Calculated properties

Compound; Case; Theory; Remark; E_t − E_v (+5/-1), a-InGaZn4O7 [eV]
N replacing O near the interface of an amorphous HfO2 layer on amorphous InGaZn4O7; distance to interface 2 = 1.7 Å, in a-HfO2, Hf coordination number 3; TASK; "one site in one model; includes a wider rearrangement of the stack; not converged with the cell's size; the same calculation in HSE06 missed its lab check"; 1.39